- α-Al2O3 (R-3c, No. 167), substitutional manganese on the aluminum site, charge state -1, 5 unpaired electrons, free-carrier scattering neglected, directionally averaged: PBEsol (partly with r2SCAN force constants) + T-matrix and Boltzmann transport (remark: the same calculation in r2SCAN missed its lab check on dopants that give free carriers; the defect's scattering is probably a little low; leaves out scattering by the defect's spin or reorientation) lattice thermal conductivity at 300 K (1e17 defects/cm³) 36.5 W/(m K), lattice thermal conductivity at 300 K (1e18 defects/cm³) 36.3 W/(m K), lattice thermal conductivity at 300 K (1e19 defects/cm³) 35.4 W/(m K), lattice thermal conductivity at 300 K (1e20 defects/cm³) 29.7 W/(m K), lattice thermal conductivity at 300 K (1e21 defects/cm³) 17.5 W/(m K)
- F on O's site in amorphous Ga-Zn oxide (Ga:Zn = 2:1), at an O site originally bonded to Ga at 1.84 Å, Ga at 1.86 Å, Ga at 1.87 Å, Fermi level at the conduction band minimum, against ½F2 and ½O2: DD-PBE0 (remark: a learned potential made the glass; not checked against measurements; one site in one model) formation energy (charge +1) 1.19 eV
- OH-terminated SiO2(101) (α-cristobalite, single silanols, 4.9 OH nm⁻²), etch step (*O)SnF3 + HCl(g) → *OH + SnClF3(g) (HCl breaking the last Sn-O back bond; once the site has reacted with 2 HF; Sn in place of the reacting Si atom; the site also has a dative bond to *OH), cell area 1.63 nm²: r2SCAN+rVV10 (remark: the saddle covers only part of the step; charges from the smooth valence density) Bader charge of the reacting Sn atom at the transition state 2.68 e, Bader charge of the reacting Cl atom at the transition state -0.55 e, Bader charge of the reacting H atom at the transition state 0.51 e
- amorphous InGaZnO4 (a-InGaZnO4), In atom (with a share of the trapped electrons; neighbours O at 2.04, 2.19 and 2.22 Å; nearest metal Ga at 2.63 Å; 2.53 Å from the defect) at an O vacancy holding one H (charge -1; as H on metal; the missing O was bonded to 1 In and 3 Ga; nearest metals Ga at 2.0 Å, Ga at 2.2 Å, Ga at 2.5 Å, In at 2.5 Å and In at 2.9 Å): r²SCAN (remark: not checked against measurements; a learned potential made the glass; metals trap two of the electrons, and in HSE06 such forms are almost never as stable as charge +1; without the cell's charged background, about 0.2 eV higher per unit of positive charge; with the core hole its sign may differ) initial-state In 1s binding-energy shift (relative to its element's mean in the defect-free film) 0.54 eV, initial-state In 1s binding-energy shift (relative to the same atom without the defect) 0.83 eV